KAu₃In₄ (001) in P4/mmm, no. 123 by r2SCAN+rVV10 → surface energy per unit area 0.69 J/m2
NbAs in Pnma by r2SCAN, intrinsic part, bands filled at 300 K → SHC for spin along the spin-current direction (r2SCAN) 85 ħ/e S/cm, σSH (r2SCAN) -280 ħ/e S/cm